Computed values

Compound & Symmetry & Functional & Formation energy [eV per atom] \\
\hline
ZrBa$_{3}$Sb$_{2}$As$_{3}$ & P6$_{3}$/mcm, hexagonal & r2SCAN & -1.1 \\